Simulation summary

Ba4Bi2InGaO12 (R-3, rhombohedral)
functional: r2SCAN meta-GGA
density ρ: 7.67 g/cm³
decomposition energy (negative if stable): 9 meV atom⁻¹
cohesive energy per atom: 4.75 eV atom⁻¹